crystal; space group; functional; remark; formation energy [eV/atom]
monoclinic Bi1 S4 Sb3 Se2; Cm, #8; DFT-LDA; doubtful: it includes the strain energy of another functional's geometry; -0.33